First-principles data

Compound	Space group	Case	Theory	Remark	Result
Cd2MgZn3S2Se4	P1, #1	-	PBEsol+U	doubtful: it includes the strain energy of another functional's geometry	excess enthalpy over a mechanical mixture of Imm2 CdZn2SSe2 and Imm2 CdMg2SSe2 4.916 meV per atom
Hg4PbSe4Te	Imm2	-	optPBE-vdW	-	calculated band gap 0.0 eV
Tl2LiYI6	Fm-3m, #225	-	r²SCAN	-	lowest optical phonon frequency at Γ (imaginary shown as negative) -38.66 1/cm
Fe3Pd2	I4/mmm, #139	-	r²SCAN	-	atomic volume 13 Å3/atom
Sr2ZrTiO6	C2/m, #12	ε_biax = +1.6% in the (001) plane	GGA-PBEsol	without LO-TO splitting	top zone-centre optical mode 786 1/cm
Ag3TlTiS4	P-43m, #215	-	PET-OMat-S (machine-learned potential)	-	modulus of rigidity (Hill average) 6.98 GPa; isotropic Young's modulus in the Voigt–Reuss–Hill (VRH) scheme 19.63 GPa; stiffness matrix element C11 53.95 GPa; stiffness matrix element C12 25.53 GPa; stiffness matrix element C44 4.15 GPa; Poisson's ratio (Hill) 0.406
Nb6RhPt	Pm-3, #200	-	GGA-PBEsol	-	atomic volume 17 Å3/atom
MgAgInTe3	Cm, #8	-	PET-OMat-S (machine-learned potential)	-	ΔHf -0.5 eV atom⁻¹
CaMgS2O8	R-3, #148	-	GGA-PBEsol	-	ΔHf -2.1 eV atom⁻¹
BC8 germanium	-	-	vdW-DF3-opt1	-	electronic DOS in a window of about ±0.4 eV centered on the Fermi energy 0.227 states/eV per atom
Ga5P2As3	C2	-	GGA-PBEsol	-	atomic volume 22 Å3/atom
TaAgGa	P4/nmm, #129	-	HSE	-	calculated band gap 0.0 eV
Fr2Ga2P2O	C2/m, #12	lattice fixed to that of Fr2Ga2As2O	HSE	-	calculated lowest direct band-gap energy E_dir 1.608 eV
PdNiAuIn	Pmmm	-	HSE	doubtful	average Fermi velocity 6.784 10⁵ m/s
YTiNi4Ga2	P-6m2	-	AM05	-	electronic DOS in a window of about ±0.2 eV centered on the Fermi energy 0.746 states/eV per atom
MgZn4SSe4	I-4m2, #119	uniaxially strained by -1% along [001]	HSE	without LO-TO splitting	top zone-centre optical mode 344 1/cm